r²SCAN with semicore states gives a Ga atom (bonded to 4 O at 1.79 to 1.88 Å) (the lower in coupling of 2 such) in gallium zinc oxide (amorphous, 5 Ga per 1 Zn) (quenched structure 8, no defects) (remark: such values missed their lab check; a learned potential made the glass) a ⁷¹Ga C_Q of -19.8 MHz.